First-principles data

Task: estimate the r²SCAN result for Rh4Mg3Ge [I4/mmm].
Answer: average Bader volume of Mg 5.0 Å^3, average Bader volume of Rh 21.4 Å^3 and average Bader volume of Ge 13.6 Å^3

Q: What does r²SCAN give for ScZrZnAl [P4mm]?
A: The average Bader volume of Sc is 12.2 Å^3, the average Bader volume of Zr is 17.7 Å^3, the average Bader volume of Zn is 21.3 Å^3 and the average Bader volume of Al is 23.7 Å^3.

Q: What does r²SCAN+rVV10 give for alpha-Sn2Hg3K2S8?
A: The average Bader volume of K is 20.9 Å^3, the average Bader volume of Hg is 25.1 Å^3, the average Bader volume of Sn is 17.6 Å^3 and the average Bader volume of S is 31.1 Å^3.

Q: What does r²SCAN give for Pt3SrO4 [Pm-3n]?
A: The average Bader volume of Sr is 13.8 Å^3, the average Bader volume of Pt is 16.3 Å^3 and the average Bader volume of O is 9.6 Å^3.

Task: estimate the r²SCAN result for Ag2Pd5Hf [I4/mmm].
Answer: average Bader volume of Hf 12.3 Å^3, average Bader volume of Pd 16.7 Å^3 and average Bader volume of Ag 16.0 Å^3

Q: What does r²SCAN give for Y2CoRu3 [R-3m]?
A: The average Bader volume of Y is 14.3 Å^3, the average Bader volume of Co is 14.8 Å^3 and the average Bader volume of Ru is 19.8 Å^3.

Q: What does r²SCAN+rVV10 give for C8H10FeO4 [P-1]?
A: The average Bader volume of Fe is 9.9 Å^3, the average Bader volume of H is 6.7 Å^3, the average Bader volume of C is 7.1 Å^3 and the average Bader volume of O is 15.6 Å^3.

Q: What does r²SCAN+rVV10 give for C11H8BrHgI2N3O [C2/m]?
A: The average Bader volume of Br is 38.7 Å^3.